DFT results

We ran GGA-PBE on ZrMoGeSi₃ (Amm2) (-2.25% uniaxial strain along [100], other dimensions held) and found that its D(E) averaged from about 0.2 eV below to about 0.2 eV above E_F is 0.389 states/eV per atom.
We ran SevenNet-l3i5 (machine-learned potential) on In2GaAlO6 (P-6m2) (remark: without LO-TO splitting) and found that its highest-frequency Γ mode without LO–TO splitting is 678 1/cm.
We ran MACE-MPA-0 (machine-learned potential) on PbSiGe₂ (Pmm2) (+6.75% shear strain between [100] and [001]) and found that its energy relative to the unstrained structure is 9.691 meV per atom and its τ is 1.717 GPa.
We ran PET-OMat-S (machine-learned potential) on RhRu₂Ag (P3m1) and found that its arithmetic mean of the Voigt and Reuss shear moduli is 91.06 GPa, its VRH Young's modulus is 236.1 GPa, its C11 is 374.0 GPa, its C12 is 135.9 GPa, its C13 is 102.1 GPa and its C33 is 322.6 GPa.